Calculated properties

PBEsol predicts that a sheet of TiSnS2Se2 has a density of states within about 0.2 eV of the Fermi level of 0.201 states/eV per atom.